DFT results

At the r²SCAN+rVV10 level, Mg2GeI6 in P-31m, trigonal shows a computed minimum direct energy gap of 3.14 eV and a computed band gap with SOC of 2.89 eV.
At the r²SCAN+rVV10 level, Ag2PbNpBr8 in P-1 shows a site-resolved magnetic moment (Np) of 2.98 μB.
At the r²SCAN level, TbRuSi in Pnma shows an average Bader volume of Tb of 16.2 Å³, an average Bader volume of Ru of 20.8 Å³ and an average Bader volume of Si of 16.6 Å³.
At the r²SCAN level, Bi6MgO4(AsO4)4 in P-1 shows a number of electrons in occupied 4p states per As atom of 1.2, an arsenic 4p band centre (filled states only, valence band top at zero) of -4.77 eV, a number of electrons in occupied 2p states per O atom of 5.0 and an oxygen 2p band centre (filled states only, valence band top at zero) of -2.49 eV.
At the r²SCAN+rVV10 level, ScHf2Te4 in C2/m, monoclinic shows a volume of 26.9 Å³/atom.
At the r²SCAN+rVV10 level, Y3Zr2N4 in P-3m1 shows an average Bader volume of Y of 17.8 Å³, an average Bader volume of Zr of 11.8 Å³ and an average Bader volume of N of 14.1 Å³.
At the HSE06 level, Ca3Mn2Cu2Sb4 in P-3m1, trigonal shows a computed band gap Eg of 0.40 eV.
At the HSE06 level, RbLi2VS4 in Ama2, orthorhombic shows a computed band gap Eg of 2.50 eV.